Calculated properties

crystal  symmetry  case  theory  remark  result
F on O's site in amorphous Ga-Zn oxide (Ga:Zn = 1:1)  -  at an O site originally bonded to Ga at 1.84 Å, Ga at 1.89 Å, Zn at 1.91 Å  HISS  a learned potential made the glass; not checked against measurements; one site in one model; includes a lasting rearrangement of the glass  transition level below conduction band (+1/-1) 0.25 eV
tetragonal HfSiO4  I41/amd  P(Si), charge +1, atom: O with 1 P at 1.54 Å and 2 Hf at 2.21 to 2.35 Å, 1.5 Å from the defect  HSE06 ΔSCF on r2SCAN geometries  such values missed their lab check  core-level O 1s binding-energy shift (relative to the perfect crystal) 1.44 eV
a-SiO2 with a surface OH coverage of 4.1 per nm²  -  reaction O-H* + Ru(tmm)(CO)3 → O-Ru(CO)3(tmm·H)* (Ru(tmm)(CO)3 = tricarbonyl(trimethylenemethane)ruthenium) at a full inhibitor layer of 1,3-dimethylimidazol-2-ylidene (bound by IMe + H* → C5H9N2*; 0.7 per nm²), 1.45 nm² cell, gas at 10 Pa  transition-state theory on HSE06-D3(BJ)//r2SCAN+rVV10  not checked against measurements; one patch of a glass that a learned potential made; the product can fall back, so it assumes a further step that takes 1 s; the slab has a lower form; with estimated vibrations  log10 of the net rate per site in s⁻¹, ignoring competing reactions (150 °C) -9.7; log10 of the net rate per site in s⁻¹, ignoring competing reactions (250 °C) -10.5; log10 of the net rate per site in s⁻¹, ignoring competing reactions (350 °C) -11.1
hexagonal VSi2  P6222  Si randomly substituted for V, 3.2 per 100 lattice sites, or 10% of the V sites, atoms at rest, averaged over directions  PBEsol + Kubo-Greenwood  not checked against measurements; the host has few or slow carriers, so it may be off severalfold  residual resistivity 150 μΩ cm; residual resistivity per defect concentration 47 μΩ cm per % of sites
diamond cubic Si  Fd-3m  Se on Si's site next to a vacancy of Si, net spin 1 μB at charge +1 and 2 μB at charge 0  hybrid DFT (HSE06)  the spin is unsure; such values missed their lab check  emission width at 0 K (electron capture at charge +1) 0.13 eV
clean tungsten (110) surface  -  reaction Hf(NMe2)4 → Hf(NMe2)3* + NMe2* (Hf(NMe2)4 = tetrakis(dimethylamido)hafnium) at a full inhibitor layer of hexamethyldisilazane (bound by SiMe3(NHSiMe3) → Si2C6H18N* + ½ H2; 2.0 per nm²), 1.48 nm² cell, gas at 10 Pa  transition-state theory on optB88-vdW//r2SCAN+rVV10  not checked against measurements; from a constrained structure, not a true saddle; the inhibitors move aside, over an unknown barrier; with estimated vibrations  log10 of the rate constant of the reaction from the adsorbed state in s⁻¹ (250 °C) -23.6
the gas-phase ion-pair formation e⁻ + MoCpMe2 → MoMe2⁺ + Cp⁻ + e⁻  -  -  r2SCAN-D4//ωB97X-D3(BJ)  not checked against measurements; a ground state's spin is unsure  thermochemical threshold energy at 0 K 8.86 eV
gaseous RuF(CO)⁺  -  triplet, cation of: carbonylfluororuthenium  ωB97X-D3(BJ)  a ground state's spin is unsure  Hirshfeld charge on the Ru atom 0.96 e; Hirshfeld charge on the F atom -0.17 e; Hirshfeld charge on the carbonyl ligand 0.21 e; Hirshfeld spin population on the Ru atom 1.85; Hirshfeld spin population on the F atom 0.15; Hirshfeld spin population on the carbonyl ligand 0.00
In-Ga-Zn oxide (amorphous, 1:2:1 metal atomic ratio)  -  Ga atom (bonded to 4 O; 2.66 Å from the defect) at an O vacancy holding one H (charge -1; as H on metal; the missing O was bonded to 1 In and 2 Ga; nearest metals Ga at 1.9 Å, In at 2.5 Å, Ga at 2.7 Å, In at 3.0 Å and In at 3.6 Å)  DFT (r2SCAN)  such values missed their lab check; a learned potential made the glass; metals trap two of the electrons, and in HSE06 such forms are almost never as stable as charge +1; includes a lasting rearrangement of the glass  quadrupole coupling C_Q of ⁷¹Ga -30.1 MHz; field-gradient asymmetry η 0.81
gas-phase dissociative electron attachment e⁻ + Ga(tBu) → Ga⁻ + tBu  -  -  CCSD(T)//ωB97X-D3(BJ)  not checked against measurements; an atom's spin-orbit lowering may be too small  thermochemical threshold energy at 0 K 1.98 eV
HfZrO4  Pc  interstitial H next to interstitial H, polar orthorhombic phase, Hf and Zr in alternate (001) planes, charge 0, C1 symmetry  RPBE at r2SCAN's lattice  -  bond length H-H (at the defect) 0.751 Å
baddeleyite-type HfO2  -  Mo(Hf), charge -1, spin 3/2, about C1 symmetry, nucleus: Hf with 7 O at 2.05 to 2.26 Å, 3.38 Å from the atom with the most spin  DD-PBE0 on HSE06 geometries  -  net spin on the atom (in its Voronoi cell) 0.003 electrons